First-principles data

With SevenNet-0 (machine-learned potential), we obtain for a magnesium-on-silicon substitution (Mg(Si)) (site 2 of 7) in C1 Si7 in Pm, No. 6 (1/28 substitution) a substitutional energy of 0.6 eV.

Calculations on a tin-on-gallium substitution (Sn(Ga)) (next to 3 As and 1 Se) in As3 Ga5 Se3 in Pmm2, No. 25 (1/30 substitution) with PBEsol+D3 (remark: doubtful: it includes the strain energy of another functional's geometry) yield a substitutional energy of 1.4 eV.

With WC, we obtain for a copper-on-silver substitution (Cu(Ag)) in Ag1 La3 Mg2 in P4/mmm, No. 123 (1/4 substitution) (remark: doubtful: it includes the strain energy of another functional's geometry) a substitutional energy of 0.5 eV.

Calculations on Sn substituting for Sb (site 1 of 2) in Ca8Sb5Te in I-4 (1 in 10) with LDA (remark: doubtful: it includes the strain energy of another functional's geometry) yield a substitutional energy of 1.3 eV.

Calculations on Sb substituting for Cu in Sr2CuO3 in Immm (1 in 5) with r2SCAN+D3(BJ) yield a substitutional energy of 0.2 eV.

Calculations on a substitutional chromium impurity (Cr(Cu)) in fcc copper (1/27 substitution) with GGA-PBEsol yield a substitutional energy of 1.1 eV.

Calculations on a titanium-on-scandium substitution (Ti(Sc)) (site 2 of 2) in YScO3 (yttrium scandate) in R3, No. 146 (1/8 substitution) with GGA-PBEsol yield a substitutional energy of 2.1 eV.

With HSE06, we obtain for a cadmium-on-palladium substitution (Cd(Pd)) in Ca1 Pd4 Sn2 in I4/mcm, No. 140 (1/16 substitution) (remark: doubtful) a substitutional energy of 1.1 eV.

With HSE06, we obtain for a zinc-on-gold substitution (Zn(Au)) (site 1 of 2) in Au4 Ba1 La1 in I-4m2, No. 119 (1/20 substitution) a substitutional energy of 0.2 eV.

Calculations on Mn substituting for Cd in CdCN2 in R-3m (1 in 13) with r2SCAN+rVV10 yield a substitutional energy of -1.1 eV.

Calculations on a bismuth-on-tin substitution (Bi(Sn)) in Ge1 Si4 Sn1 in I-4m2, No. 119 (1/5 substitution) with r²SCAN (remark: doubtful) yield a substitutional energy of 1.2 eV.

Calculations on a germanium-on-silicon substitution (Ge(Si)) (site 2 of 3) in Fe6 Si6 Y1 in P6/mmm, No. 191 (1/18 substitution) with GGA-PBEsol yield a substitutional energy of 0.6 eV.

Calculations on Ca substituting for Mg in wolframite-type MgMoO4 in P2/c (1 in 4) with HSE06 (remark: doubtful: it includes the strain energy of another functional's geometry) yield a substitutional energy of -0.7 eV.

Calculations on an indium-on-silver substitution (In(Ag)) (next to 8 Ag and 4 Au) in Ag3 Au2 in I4/mmm, No. 139 (1/15 substitution) with SCAN+rVV10 (remark: doubtful: it includes the strain energy of another functional's geometry) yield a substitutional energy of -0.3 eV.

With PET-OMat-S+D3(BJ) (machine-learned potential), we obtain for Be substituting for Mg in MgCdZn2Se4 in Pmm2 (1 in 4) a substitutional energy of 1.1 eV.

With r2SCAN+SOC, we obtain for a zinc-on-copper substitution (Zn(Cu)) in Cu1 Pd6 Pt1 in P4/mmm, No. 123 (1/4 substitution) (remark: doubtful: it includes the strain energy of another functional's geometry) a substitutional energy of -1.2 eV.